First-principles data

DD-PBE0 predicts that interstitial O in amorphous InGaZnO4 (cooled at 270 K/ps) (at a site where it rests at charge 0 as a peroxide ion, with O bonded to Zn at 1.91 Å, Zn at 1.98 Å, and O bonded to Ga at 1.91 Å, Zn at 2.16 Å) (remark: a learned potential made the glass; not checked against measurements, and a related check on crystals missed; a single hole may be bound too weakly; one site in one model) has a transition level below conduction band (0/-1) of 1.07 eV, a transition level below conduction band (-1/-2) of 1.88 eV, a transition level above valence band (0/-1) of 2.54 eV and a transition level above valence band (-1/-2) of 1.73 eV.
DD-PBE0 predicts that interstitial O in amorphous In-Ga-Zn oxide (In:Ga:Zn = 1:1:2) (at a site where it rests at charge 0 as a peroxide ion, with O bonded to Ga at 1.97 Å, Ga at 2.05 Å, and O bonded to Ga at 1.92 Å, Zn at 1.95 Å) (remark: a learned potential made the glass; not checked against measurements, and a related check on crystals missed; a single hole may be bound too weakly; one site in one model; includes a lasting rearrangement of the glass) has a transition level below conduction band (0/-1) of 0.71 eV, a transition level below conduction band (-1/-2) of 1.59 eV, a transition level above valence band (0/-1) of 2.79 eV and a transition level above valence band (-1/-2) of 1.91 eV.
HISS predicts that F-doped amorphous In-Ga-O (one F_O, In:Ga = 1:1) (at an O site originally bonded to In at 2.05 Å, In at 2.06 Å, In at 2.09 Å) (remark: a learned potential made the glass; not checked against measurements; one site in one model; the ion has left its site, so it's more like an interstitial near a neutral vacancy) has a transition level below conduction band (+1/-1) of -0.32 eV.
DFT-r2SCAN predicts that oxygen vacancy (V_O) in amorphous indium gallium zinc oxide with In:Ga:Zn = 1:2:1 (mean over samples) (remark: a learned potential made the glass; not checked against measurements; the RPA puts such levels lower in energy) has a transition level below conduction band (+2/0, between each charge's most stable site) of -0.29 eV.